Computed values

At the DFT (r2SCAN) level, a Zn atom (with a share of the trapped electrons; neighbours O at 1.92, 1.98 and 2.34 Å; nearest metal Zn at 2.51 Å; 1.62 Å from the defect) at an O vacancy (charge 0; the missing O was bonded to 2 In and 2 Zn; nearest metals Zn at 1.5 Å, Zn at 1.6 Å, In at 2.3 Å, In at 2.6 Å and Zn at 2.9 Å) in amorphous oxide of In and Zn in the atomic ratio 1:2 (remark: a learned potential made the glass) shows a change in s-orbital occupation in the atomic sphere relative to the same atom in the defect-free structure of 0.09.
According to DFT (r2SCAN), an In atom (with a share of the trapped electrons; neighbours O at 2.05, 2.06, 2.18 and 2.39 Å; nearest metal Ga at 2.66 Å; 1.82 Å from the defect) at an O vacancy holding one H (charge -1; as H on metal; the missing O was bonded to 3 In and 1 Ga; nearest metals Ga at 1.6 Å, In at 1.8 Å, In at 2.3 Å, In at 2.7 Å and In at 3.4 Å) in a-InGaZnO (In:Ga:Zn = 3:1:1) (remark: a learned potential made the glass; metals trap two of the electrons, and in HSE06 such forms are almost never as stable as charge +1) has a change in s-orbital occupation in the atomic sphere relative to the same atom in the defect-free structure of 0.06.
At the DFT (r2SCAN) level, a Zn atom (with a share of the trapped electrons; neighbours O at 1.96, 2.05 and 2.19 Å; nearest metal Zn at 2.64 Å; 1.65 Å from the defect) at an O vacancy (charge 0; the missing O was bonded to 4 Zn; nearest metals Zn at 1.6 Å, Zn at 1.7 Å, Zn at 1.7 Å, Zn at 2.0 Å and Zn at 3.1 Å) in amorphous oxide of Ga and Zn in the atomic ratio 1:5 (remark: a learned potential made the glass) shows a change in s-orbital occupation in the atomic sphere relative to the same atom in the defect-free structure of 0.05.
At the DFT (r2SCAN) level, a Ga atom (with a share of the trapped electrons; neighbours O at 1.95, 1.96, 1.97 and 2.01 Å; nearest metal Ga at 2.50 Å; 1.85 Å from the defect) at an O vacancy (charge 0; the missing O was bonded to 4 Ga; nearest metals Ga at 1.9 Å, Ga at 1.9 Å, Ga at 2.4 Å, Ga at 2.8 Å and Ga at 3.1 Å) in amorphous In-Ga oxide (In:Ga = 1:5) (remark: a learned potential made the glass; includes a lasting rearrangement of the glass) shows a change in s-orbital occupation in the atomic sphere relative to the same atom in the defect-free structure of 0.07.
At the DFT (r2SCAN) level, a Zn atom (with a share of the trapped electrons; neighbours O at 1.92, 1.95 and 2.33 Å; nearest metal In at 2.51 Å; 2.68 Å from the defect) at interstitial H (charge -1; as a hydroxyl; nearest metals Zn at 2.5 Å, Zn at 2.6 Å, Zn at 2.7 Å, Zn at 2.7 Å and In at 2.9 Å) in amorphous oxide of In and Zn in the atomic ratio 1:3 (remark: a learned potential made the glass; it may ionize in a larger cell; metals trap two of the electrons, and in HSE06 such forms are almost never as stable as charge +1; includes a lasting rearrangement of the glass) shows a change in s-orbital occupation in the atomic sphere relative to the same atom in the defect-free structure of 0.07.